Calculated properties

| compound | space group | functional | result |
|---|---|---|---|
| Y6Ni2Te | Immm | r2SCAN meta-GGA | 4d-projected local density of states at the Fermi level per eV per yttrium atom 0.86; 3d-projected local density of states at the Fermi level per eV per nickel atom 0.28; 5s-projected local density of states at the Fermi level per eV per tellurium atom 0.023; 5p-projected local density of states at the Fermi level per eV per tellurium atom 0.12 |
| Gd(IO3)3 | P21/c | r2SCAN meta-GGA | B0 34 GPa |